Calculated properties

AlMe3 adsorbed on bare rutile GeO2(110), coverage 0.93 per nm², intact / r2SCAN+rVV10 (remark: not checked against measurements; the gap nearly closes, so it's sensitive to the cell and method; depends on the slab's thickness; counts from the monomer, though the vapour can be largely dimers; at best metastable, as a reacted form is lower in r2SCAN+rVV10) / binding energy to the surface (negative if bound): -1.30 eV
TaBr4 on Si-terminated TaSi2(10-12) / r2SCAN+rVV10//rev-vdW-DF2 (remark: the same calculation in rev-vdW-DF2 missed its lab check) / ΔE_ads (negative for stable adsorption): -3.08 eV / formation energy w.r.t. Ta(s) + HBr(g) + H2(g): -5.73 eV
TaF5/a-SiO2 with 4.1 surface OH groups per nm², coverage 0.69 per nm², intact / HSE06-D3//r2SCAN+rVV10 (remark: the same calculation in r2SCAN+rVV10 missed its lab check; one small patch, and a learned potential made the glass; counts from the monomer, though the vapour can be largely dimers; the surface is metastable, as it has a lower form) / binding energy to the surface (negative if bound): -1.34 eV
Mo(NMe2)4 adsorbed on bare Mo(110), coverage 0.89 per nm², intact / rev-vdW-DF2 (remark: the same calculation in r2SCAN+rVV10 missed its lab check; partly dissociated, with a bond stretched by over 18%) / binding energy to the surface (negative if bound): -3.90 eV